DFT results

- vacuum-separated ZrO₂ (001) slab containing 6 cation layers and constructed from the monoclinic structure (space group P21/c), 27 Å² surface cell, 1 H₂O added to each of the top and bottom faces: LDA on r²SCAN+rVV10 geometries (remark: not checked against measurements; sensitive to the arrangement of H) magnitude of the vacuum potential step across the slab 0.00 eV
- vacuum-separated HfO₂ (100) slab containing 6 cation layers and constructed from the monoclinic structure (space group P21/c), NH-for-O exchange at a coverage of 1 per 27 Å² on each surface: r²SCAN on r²SCAN+rVV10 geometries (remark: not checked against measurements; sensitive to the arrangement of H) magnitude of the vacuum potential step across the slab 0.00 eV